First-principles data

ZrTi5C6 in P4/mmm, neutral carbon vacancy (site 3 of 4), 48-atom supercell | HISS | density of states within about 0.4 eV of the Fermi level: 0.116 states/eV per atom
Ge2SnF8, neutral antisite tin on the germanium sublattice in a sheet, pure-element reservoirs, 33-atom supercell | vdW-DF2 (remark: doubtful: it includes the strain energy of another functional's geometry) | defect formation energy: -0.61 eV